{"formula": "Al3GaLa3", "sg": "P-1", "xc": "HSE06", "remark": "doubtful: the cells may differ in a second way, such as a distortion that only some of them made, so their differences needn't come from the stated change", "density of electronic states g(E) within roughly 0.4 eV on either side of the Fermi level [states/eV per atom]": 0.482}
{"formula": "RuPtAl2", "sg": "P4/mmm", "case": "neutral Pt-on-Al antisite, 32-atom cell", "xc": "r2SCAN+SOC", "density of electronic states g(E) within roughly 0.4 eV on either side of the Fermi level [states/eV per atom]": 0.227}
{"formula": "Co2WSi2", "sg": "I4/mmm", "case": "Mo substituting for W, 1 in 5", "xc": "r²SCAN", "density of electronic states g(E) within roughly 0.4 eV on either side of the Fermi level [states/eV per atom]": 0.654}
{"formula": "GeInLa2", "sg": "Amm2", "case": "neutral antisite indium on the lanthanum sublattice (next to 3 Ge and 4 In), 28-atom host supercell", "xc": "N12", "density of electronic states g(E) within roughly 0.4 eV on either side of the Fermi level [states/eV per atom]": 0.947}
{"formula": "Co2GeMg2", "sg": "C2/m", "xc": "LDA", "density of electronic states g(E) within roughly 0.4 eV on either side of the Fermi level [states/eV per atom]": 0.647, "spin polarization around the Fermi energy [%]": 1.69, "largest local spin magnetic moment μ_spin [μ_B]": 0.220}
{"formula": "AsBa4", "sg": "I4/m", "case": "europium on the barium site, 1 in every 20 substituted", "xc": "HSE06", "remark": "doubtful: the cells may differ in a second way, such as a distortion that only some of them made, so their differences needn't come from the stated change", "density of electronic states g(E) within roughly 0.4 eV on either side of the Fermi level [states/eV per atom]": 0.752}
{"formula": "AgF5Rh", "sg": "C2/c", "case": "neutral fluorine monovacancy (site 1 of 3), 28-atom host supercell", "xc": "BLYP", "density of electronic states g(E) within roughly 0.4 eV on either side of the Fermi level [states/eV per atom]": 0.634, "spin polarization around the Fermi energy [%]": -47.39, "total spin magnetic moment of the cell [μ_B]": 4.995, "largest local spin magnetic moment μ_spin [μ_B]": 0.814}
{"formula": "ordered SnZnTe1.75Se0.25", "sg": "Cm", "xc": "rev-vdW-DF2", "remark": "doubtful", "density of electronic states g(E) within roughly 0.4 eV on either side of the Fermi level [states/eV per atom]": 0.148}
{"formula": "Co3Ni2Ru2", "sg": "R3m", "xc": "r²SCAN", "density of electronic states g(E) within roughly 0.4 eV on either side of the Fermi level [states/eV per atom]": 1.164, "spin polarization around the Fermi energy [%]": -35.00, "largest local spin magnetic moment μ_spin [μ_B]": 2.057}
{"formula": "Ga5Rh6Sc", "sg": "Cmmm", "xc": "MS0", "density of electronic states g(E) within roughly 0.4 eV on either side of the Fermi level [states/eV per atom]": 0.350}
{"formula": "RuCo7Si8", "sg": "R3", "case": "neutral Si vacancy (site 4 of 4), 32-atom cell", "xc": "r²SCAN", "density of electronic states g(E) within roughly 0.4 eV on either side of the Fermi level [states/eV per atom]": 0.344, "spin polarization around the Fermi energy [%]": -27.93, "total spin magnetic moment of the cell [μ_B]": 7.893, "largest local spin magnetic moment μ_spin [μ_B]": 0.936}
{"formula": "AgGa4Zn7", "sg": "P-3m1", "case": "neutral gallium monovacancy (site 2 of 2), 48-atom host supercell", "xc": "r²SCAN", "density of electronic states g(E) within roughly 0.4 eV on either side of the Fermi level [states/eV per atom]": 0.296}